{"formula": "2-atom Cu nanocluster on the hydroxylated α-Al₂O₃(0001) surface carrying 15.3 bridging OH per nm²", "case": "unreacted with the surface", "xc": "HSE06+D3(BJ)//r2SCAN+rVV10", "remark": "the same calculation in r2SCAN+rVV10 missed its lab check; may include a change of the surface itself", "energy of the heaped or upright form less the flat-lying form [eV]": -0.90}
{"formula": "Zn6 cluster on H-terminated Si(111) (one H per top Si atom)", "case": "unreacted with the surface", "xc": "r2SCAN+rVV10", "remark": "this method missed its lab check; a larger cell may hold a lower, longer shape; rests on an intact structure that is metastable against reacting with the surface", "energy of the heaped or upright form less the flat-lying form [eV]": 0.00}
{"formula": "Mo_4/ML-WSe₂ (ML = monolayer)", "case": "unreacted with the surface", "xc": "HSE06+D3(BJ)//r2SCAN+rVV10", "remark": "the same calculation in r2SCAN+rVV10 missed its lab check; rests on an intact structure that is metastable against reacting with the surface; the program warned about an electronic state", "energy of the heaped or upright form less the flat-lying form [eV]": -0.30}
{"formula": "5-atom Ta nucleus on a substrate-free MoS₂ monolayer with one S vacancy for every 16 top S sites", "case": "unreacted with the surface", "xc": "rev-vdW-DF2", "remark": "the same calculation in r2SCAN+rVV10 missed its lab check; rests on an intact structure that is metastable against reacting with the surface; the flat form isn't level", "energy of the heaped or upright form less the flat-lying form [eV]": -1.11}